Simulation summary

At the r2SCAN level, a (1 0 0) slab of monoclinic In$_2$O$_2$(TeO$_3$) (P2$_1$/c, No. 14) shows an ionization potential of 5.76 eV.